Calculated properties

crystal, symmetry, system, theory, result
Ti3Se5, #15, +1.2% uniaxial strain along [010], DFT (r2SCAN), first-shell Se bond distance (max.) 2.669 Å; average Poisson strain -0.289 %
CdPrCsSe3, #63, -, DFT (PBEsol), first-shell Se bond distance (max.) 2.976 Å